Computed values

We ran ωB97M-V//ωB97X-D3(BJ) on gaseous Sc(NMe2)3 (name: tris(dimethylamido)scandium) and found that its cation energy change on optimisation from the neutral molecule's geometry is -0.51 eV.

We ran ωB97M-V//ωB97X-D3(BJ) on gaseous Cu(nacnac)(PF3) (name: (N,N'-dimethyl-2,4-pentanediiminato)(trifluorophosphine)copper) and found that its cation energy change on optimisation from the neutral molecule's geometry is -0.15 eV.

We ran ωB97M-V//ωB97X-D3(BJ) on gaseous Mn(OH)(hfac) (name: (hexafluoroacetylacetonato)(hydroxo)manganese) and found that its cation energy change on optimisation from the neutral molecule's geometry is -1.10 eV.

When gaseous As(NEtMe)2(OH) (name: bis(ethylmethylamino)(hydroxy)arsine) is calculated with ωB97M-V//ωB97X-D3(BJ), the cation energy change on optimisation from the neutral molecule's geometry is -0.62 eV.